Simulation summary

formula & space group & theory & superconducting temperature by isotropic Eliashberg theory [K] \\
\hline
Ag$_2$SrBaRb$_4$ & R3m & isotropic Eliashberg theory in PBEsol & 0.0 \\
LaAgSi & P-6m2 & isotropic Eliashberg theory in PBEsol & 0.9 \\
BaRa & Fd$\bar{3}$m & isotropic Eliashberg theory in PBEsol & 0.0 \\
Cu$_2$SrGeAs & I4mm & isotropic Eliashberg theory in PBEsol & 0.0 \\